{"formula": "Bi₂Cu₃S₅", "sg": "R3̄m", "xc": "r2SCAN meta-GGA", "crystal density [g/cc]": 6.00, "E_coh per atom [eV/atom]": 3.41, "D(EF) [per eV per atom]": 0.304}
{"formula": "orthorhombic PdSn", "xc": "r2SCAN meta-GGA", "crystal density [g/cc]": 9.60, "formation energy with respect to competing phases [meV per atom]": -45, "E_coh per atom [eV/atom]": 4.19, "D(EF) [per eV per atom]": 0.25}